Simulation summary

According to PET-OMAD-S (machine-learned potential), Ti$_{3}$Pt$_{3}$Ge$_{2}$Sn (I$\bar{4}$m2) has an elastic constant C$_{44}$ of 73.38 GPa, a ν (Hill average) of 0.326, a polycrystalline longitudinal elastic wave velocity v$_{l}$ of 4.758 km/s, a transverse wave speed c$_{T}$ in a polycrystalline solid of 2.416 km/s and a Debye temperature from elastic constants of 307.8 K.
At the HSE06 level, YCoC$_{2}$ (Amm2) shows a computed band gap of 0.0 eV.
At the MS0 level, ordered KBr$_{0.25}$Cl$_{0.75}$ (Imm2) shows a heat of formation of -2.0 eV/atom.
According to r2SCAN, Ta2GaC MAX phase (P63/mmc) (+2.4% biaxial strain in the (0001) plane) (remark: without LO-TO splitting) has a top zone-centre optical mode of 642 cm-1.
At the AM05 level, TaRuPtCu (Pmmm) shows a density of electronic states g(E) within roughly 0.2 eV on either side of the Fermi level of 0.200 states/eV per atom and a mean Fermi speed of 4.946 10⁵ m/s.
According to HSE06, Tl$_{2}$Au$_{2}$Se$_{3}$S (Amm2) (+2.4% uniaxial deformation along [010]) has a total energy per atom referenced to zero strain of 1.215 meV per atom and a uniaxial stress σ (positive in tension) of 0.582 GPa.
According to WC, GaBiTe2 (R-3m) has a heat of formation of -0.2 eV/atom.
At the LAK level, CuAl$_{3}$P$_{2}$Se$_{2}$ (P$\bar{4}$m2) (remark: doubtful) shows a harmonic mean of the directional hole effective masses of 0.794 m_e.